DFT results

formula & symmetry & case & method & remark & result & measured \\
\hline
TlNb3 & Pm-3n, #223 & - & r2SCAN meta-GGA & - & density of states within about 0.4 eV of the Fermi level 1.252 states/eV per atom & - \\
SnTiS4 & P-4m2, #115 & 2/2 superlattice & r2SCAN meta-GGA & - & formation energy -0.97 eV/atom & - \\
Sr2Pd4ZnGe3 & P-4m2 & - & DFT-LDA & - & density of states within about 0.4 eV of the Fermi level 0.512 states/eV per atom & - \\
Hf2Sn2S2Se5Te & P3m1 & 2 + 2 superlattice & r2SCAN-L & doubtful: it includes the strain energy of another functional's geometry & formation energy -0.92 eV/atom & - \\
SnPbSe2 & - & two-dimensional (2D) nanosheet, 2L, parallel, top-layer Pb over bottom-layer Sn & HSE06 hybrid DFT & doubtful & work function 5.49 eV & - \\
Ni3Cu3Rh2 & Pmmm, #47 & 1/1 superlattice & r2SCAN meta-GGA & doubtful & magnetic moment 0.37 μB/atom & - \\
L12 Co3Ti & Pm-3m, #221 & - & DFT (PBEsol) & - & density of states within about 0.4 eV of the Fermi level 1.253 states/eV per atom; spin polarisation near the Fermi level -42.43 %; largest spin moment on one atom 0.947 μB & - \\
Na2NiCuAs2 & P-6m2 & - & r2SCAN meta-GGA & - & bulk modulus 50 GPa & - \\
In2Co & I4/mcm, #140 & - & HSE06 hybrid DFT & doubtful & density of states within about 0.4 eV of the Fermi level 0.464 states/eV per atom & - \\
GaFeMn2 & P4/mmm, #123 & - & DFT (PBEsol) & - & formation energy -0.05 eV/atom & - \\
V5Cr & Cmmm & - & DFT (PBEsol) & - & volume 12.6 Å³/atom & - \\
AuSc & Pmma, #51 & - & HSE06 hybrid DFT & - & calculated band gap 0.00 eV & AuSc (CsCl type, Pm-3m): band gap 0 eV (a metal, no gap) \\
NaNbO3 & P4mm & - & HSE06 hybrid DFT & - & calculated band gap 3.15 eV & NaNbO3 (Pbcm): band gap 3.4 eV (approximate typical value) \\
BiK2SbS2Te2 & P21/m, #11 & 2/2 superlattice & HSE06 hybrid DFT & doubtful: it includes the strain energy of another functional's geometry & formation energy -0.66 eV/atom & - \\
AlTiB4 & P6/mmm, #191 & 1/1 superlattice & HSE12s & - & calculated band gap 0.00 eV & - \\
Ba3STe2 & P-3m1, #164 & - & r2SCAN meta-GGA & - & volume 40.1 Å³/atom & - \\
Ti2PSe2 & - & two-dimensional (2D) nanosheet, parallel-stacked bilayer, Se on top of Se & HSE06+D3(BJ) & - & density of states within about 0.2 eV of the Fermi level 0.318 states/eV per atom & - \\
In2Ga2PAs3 & Pmm2, #25 & - & HSE06 hybrid DFT & - & density 5.185 g/cm³; mean distance to the nearest neighbour 2.485 Å; lattice constant a 4.118 Å; lattice constant b 8.262 Å; lattice constant c 5.881 Å; mean distance from In to its 4 nearest neighbours 2.600 Å & - \\
ZnCo4Hf & F-43m, #216 & - & SevenNet-l3i5 (machine-learned potential) & - & bulk modulus 182 GPa & - \\
Pb4SSeTe2 & R-3m, #166 & - & DFT (PBEsol) & - & electron effective mass 0.12 m_e & - \\
Al3CuRh4 & Pmmm, #47 & - & r2SCAN meta-GGA & - & density of states within about 0.4 eV of the Fermi level 0.384 states/eV per atom & - \\
PtIrCe2Si2 & Imm2, #44 & 1/1 superlattice & HSE06 hybrid DFT & - & volume 20.0 Å³/atom & - \\
In4CoFe3 & P4/mmm, #123 & - & SevenNet-l3i5 (machine-learned potential) & - & formation energy 0.26 eV/atom & - \\
SnMg2SrGe & P4/mmm, #123 & 2/2 superlattice & DFT (PBEsol) & - & formation energy -0.47 eV/atom & - \\